{"compound": "the reaction Al(C2H5)2(Cp)* → Al(C2H5)2* + (Cp)* on Al/Ru-terminated RuAl(110)", "method": "harmonic transition-state theory on optB88-vdW//rev-vdW-DF2", "remark": "the same calculation in rev-vdW-DF2 missed its lab check on barriers", "log10 of the backward rate constant in s⁻¹ (300 °C, per site at unit coverages)": 8.7, "log10 of the reaction probability per collision from the gas (300 °C)": 0.0}
{"compound": "Co(CH2CHCH2)(CO)3(ads) → Co(CH2CHCH2)(CO)2(ads) + CO(ads) on mixed-terminated (Co/Si) CoSi2(110)", "method": "harmonic transition-state theory on optB88-vdW//rev-vdW-DF2", "remark": "the same calculation in rev-vdW-DF2 missed its lab check on barriers; DFT didn't follow the whole path", "log10 of the backward rate constant in s⁻¹ (300 °C, per site at unit coverages)": -10.2, "log10 of the reaction probability per collision from the gas (300 °C)": -1.3}
{"compound": "reaction Rh(cyclo[CCHCHCHCH])* → Rh* + cyclo[CCHCHCHCH]* on Si-terminated MnP-type RhSi(011) (axes b < a < c) precovered with 15.2 Si per nm²", "system": "1.58 nm² cell", "method": "harmonic transition-state theory on rev-vdW-DF2", "remark": "this method missed its lab check on clean surfaces' barriers; the saddle has no imaginary mode on a rigid slab; the surface itself rearranges", "log10 of the backward rate constant in s⁻¹ (300 °C, per site at unit coverages)": 5.5}
{"compound": "reaction Ir(EtCp)(chd)* + O* → Ir(cyclo[C(CHCH3)CHCHCHCH])(chd)* + OH* on Ir(111)", "system": "chd: 1,3-cyclohexadiene", "method": "harmonic transition-state theory on r²SCAN+rVV10//rev-vdW-DF2", "remark": "the same calculation in rev-vdW-DF2 missed its lab check on barriers; an adsorbate's ring lies on the surface, and has nearly left its metal", "log10 of the backward rate constant in s⁻¹ (300 °C, per site at unit coverages)": -24.0}
{"compound": "reaction Rh(EtCp)(cod)* + H* → Rh(cod)* + EtCpH* on Rh(211)", "system": "EtCpH: 1-ethylcyclopentadiene, cod: 1,5-cyclooctadiene", "method": "harmonic transition-state theory on r²SCAN+rVV10//rev-vdW-DF2", "remark": "the same calculation in rev-vdW-DF2 missed its lab check on barriers; the saddle is only one stage's, and another may be higher; a lower path, on which other bonds change too, may exist; the barrier may be far too high, as the path may not begin at the reactant's lowest pose; DFT didn't follow the whole path; the slab's lower magnetic state isn't used", "log10 of the backward rate constant in s⁻¹ (300 °C, per site at unit coverages)": -8.2}
{"compound": "dissociation of adsorbed HCHO into adsorbed HCO and H on C2H5-precovered Ru(0001) (5.9 C2H5 per nm²)", "system": "1.02 nm² cell", "method": "harmonic transition-state theory on RPBE//rev-vdW-DF2", "remark": "the layer rearranges into a higher form than its reference, and a lower one may exist; an adsorbed state may be short-lived", "log10 of the backward rate constant in s⁻¹ (300 °C, per site at unit coverages)": 8.1}
{"compound": "the reaction HfCpCl3* + SiI3* → HfCpCl2* + SiClI3* on Si-terminated HfSi(210) (axes b < c < a)", "method": "harmonic transition-state theory on r²SCAN+rVV10//rev-vdW-DF2", "remark": "the same calculation in rev-vdW-DF2 missed its lab check on barriers; an adsorbate has partly split; a pose with a barely broken bond is lower; the barrier may be too low, as DFT didn't follow the whole path", "log10 of the backward rate constant in s⁻¹ (300 °C, per site at unit coverages)": -0.2}
{"compound": "the reaction AlI3* → AlI2* + I* on Al-terminated NiAl(100)", "method": "harmonic transition-state theory on RPBE//rev-vdW-DF2", "remark": "an adsorbate has partly split; it probably has a faster way to split", "log10 of the backward rate constant in s⁻¹ (300 °C, per site at unit coverages)": 9.4}
{"compound": "SiH4* → SiH3* + H* on the Si-terminated NiSi2(111) surface with 1.7 PF3/nm² preadsorbed", "system": "1.15 nm² cell", "method": "harmonic transition-state theory on optB88-vdW//rev-vdW-DF2", "remark": "the same calculation in rev-vdW-DF2 missed its lab check on clean surfaces' barriers; an adsorbed state may be short-lived", "log10 of the backward rate constant in s⁻¹ (300 °C, per site at unit coverages)": -0.6}
{"compound": "*CNH → *CN + *H on the Ni/Si-terminated NiSi(111) facet", "method": "harmonic transition-state theory on optB88-vdW//rev-vdW-DF2", "remark": "the same calculation in rev-vdW-DF2 missed its lab check on barriers", "log10 of the backward rate constant in s⁻¹ (300 °C, per site at unit coverages)": 1.1}
{"compound": "SiH3Cl* → SiH3* + Cl* on Ru/Si-terminated CsCl-type RuSi(110) with 14.4 Si/nm² preadsorbed", "system": "0.97 nm² cell", "method": "harmonic transition-state theory on optB88-vdW//rev-vdW-DF2", "remark": "the same calculation in rev-vdW-DF2 missed its lab check on clean surfaces' barriers; the surface itself rearranges", "log10 of the backward rate constant in s⁻¹ (300 °C, per site at unit coverages)": -1.3}
{"compound": "dissociation of adsorbed SiH2Cl2 into adsorbed SiHCl2 and H on CH2CHCH2-precovered Co/Si-terminated CoSi(100) (3.4 CH2CHCH2/nm²)", "system": "1.17 nm² cell", "method": "harmonic transition-state theory on RPBE//rev-vdW-DF2", "remark": "the layer rearranges into a higher form than its reference, and a lower one may exist", "log10 of the backward rate constant in s⁻¹ (300 °C, per site at unit coverages)": 12.6, "log10 of the reaction probability per collision from the gas (300 °C, if the layer doesn't block it)": -11.9}
{"compound": "reaction Cu(P(CH3)3)(Cp)* → Cu(Cp)* + P(CH3)3* on Al/Cu-terminated θ-CuAl2(101)", "method": "harmonic transition-state theory on RPBE//rev-vdW-DF2", "log10 of the backward rate constant in s⁻¹ (300 °C, per site at unit coverages)": 3.4, "log10 of the reaction probability per collision from the gas (300 °C)": -7.4}
{"compound": "reaction H2* → 2 H* on Al/Ir-terminated IrAl(110) precovered with 4.9 I per nm²", "system": "1.02 nm² cell", "method": "harmonic transition-state theory on r²SCAN+rVV10//rev-vdW-DF2", "remark": "the same calculation in rev-vdW-DF2 missed its lab check on clean surfaces' barriers", "log10 of the backward rate constant in s⁻¹ (300 °C, per site at unit coverages)": -1.6, "log10 of the reaction probability per collision from the gas (300 °C, if the layer doesn't block it)": -10.5}
{"compound": "the reaction Zr(C2H5)CpCl2* → Zr(C2H4)CpCl2* + H* on Al-terminated D023-ZrAl3(110)", "method": "harmonic transition-state theory on rev-vdW-DF2", "remark": "this method missed its lab check on barriers; the barrier may be too low, as DFT didn't follow the whole path; the barrier may be far too high, as the path may not begin at the reactant's lowest pose", "log10 of the backward rate constant in s⁻¹ (300 °C, per site at unit coverages)": 4.6}
{"compound": "adsorbed Si3H8 reacting with adsorbed F to give adsorbed SiH3SiH2SiH2 plus adsorbed HF on the ZrSi2(021) surface (axes c < a < b) terminated by Si", "method": "harmonic transition-state theory on r²SCAN+rVV10//rev-vdW-DF2", "remark": "the same calculation in rev-vdW-DF2 missed its lab check on barriers; the path may rise further; a lower path, on which other bonds change too, may exist; only an estimate, as no saddle converged", "log10 of the backward rate constant in s⁻¹ (300 °C, per site at unit coverages)": 5.7}
{"compound": "step BH3* + F* → BH2* + HF* on Mo(321) with a preadsorbed F coverage of 10.8 nm⁻²", "system": "1.11 nm² cell", "method": "harmonic transition-state theory on optB88-vdW//rev-vdW-DF2", "remark": "the same calculation in rev-vdW-DF2 missed its lab check on clean surfaces' barriers", "log10 of the backward rate constant in s⁻¹ (300 °C, per site at unit coverages)": 8.3}
{"compound": "the reaction SiH2I2* → SiHI2* + H* on Si-terminated IrSi(011) (axes b < a < c) precovered with 5.1 F per nm²", "system": "1.57 nm² cell", "method": "harmonic transition-state theory on rev-vdW-DF2", "remark": "this method missed its lab check on clean surfaces' barriers; the saddle is mainly another motion than the bond's breaking", "log10 of the backward rate constant in s⁻¹ (300 °C, per site at unit coverages)": -2.8}
{"compound": "the reaction Co(tmeda)Cl* → CoCl* + tmeda* on Co(0001)", "system": "tmeda: tetramethylethylenediamine", "method": "harmonic transition-state theory on RPBE//rev-vdW-DF2", "remark": "no saddle, and the path may rise further", "log10 of the backward rate constant in s⁻¹ (300 °C, per site at unit coverages)": 8.1}
{"compound": "the reaction Si2H6* → SiH3SiH2* + H* on Si-terminated PtSi(011) (axes b < a < c) precovered with 17.7 Pt per nm²", "system": "1.58 nm² cell", "method": "harmonic transition-state theory on r²SCAN+rVV10//rev-vdW-DF2", "remark": "the same calculation in rev-vdW-DF2 missed its lab check on clean surfaces' barriers; a pose with a barely broken bond is lower; an adsorbed state may be short-lived; no saddle, as the path falls straight to the products; may be too fast, as any rise to the separated fragments isn't counted; a reactant or product has no intact minimum", "log10 of the backward rate constant in s⁻¹ (300 °C, per site at unit coverages)": 0.0}
{"compound": "reaction Ni(CH3CH(CH2)CH3)(tmeda)Cl* → Ni(CH3C(CH2)CH3)(tmeda)Cl* + H* on Al-terminated Ni2Al3(10-11)", "system": "tmeda: tetramethylethylenediamine", "method": "harmonic transition-state theory on rev-vdW-DF2", "remark": "this method missed its lab check on barriers; a pose with a barely broken bond is lower; further bonds break past the saddle", "log10 of the backward rate constant in s⁻¹ (300 °C, per site at unit coverages)": 4.9}
{"compound": "the reaction Rh(C2H4)2* → Rh(C2H4)* + C2H4* on Al/Rh-terminated RhAl(110) precovered with 5.9 AlCl per nm²", "system": "1.01 nm² cell", "method": "harmonic transition-state theory on r²SCAN+rVV10//rev-vdW-DF2", "remark": "the same calculation in rev-vdW-DF2 missed its lab check on clean surfaces' barriers; an adsorbed state may be short-lived; the barrier may be too high, as the path starts above the reactants' lowest state; the layer rearranges into a higher form than its reference, and a lower one may exist; the barrier may be too low, as DFT didn't follow the whole path", "log10 of the backward rate constant in s⁻¹ (300 °C, per site at unit coverages)": -18.3}
{"compound": "MoO2(ads) → MoO(ads) + O(ads) on Mo3Si(110) (Si termination, Si precoverage 14.8 nm⁻²)", "system": "1.35 nm² cell", "method": "harmonic transition-state theory on RPBE//rev-vdW-DF2", "remark": "the surface itself rearranges; an adsorbed state may be short-lived; the layer has a lower arrangement that the search missed; the saddle has no imaginary mode on a rigid slab; a lower path, on which other bonds change too, may exist; the barrier may be too low, as DFT didn't follow the whole path", "log10 of the backward rate constant in s⁻¹ (300 °C, per site at unit coverages)": 1.3}
{"compound": "surface reaction TaCl5_ad → TaCl4_ad + Cl_ad on Al-terminated Al3Ta(110) in the presence of 4.3 coadsorbed I per nm²", "system": "1.4 nm² cell", "method": "harmonic transition-state theory on RPBE//rev-vdW-DF2", "remark": "the layer rearranges into a higher form than its reference, and a lower one may exist; an adsorbed state may be short-lived", "log10 of the backward rate constant in s⁻¹ (300 °C, per site at unit coverages)": 13.1}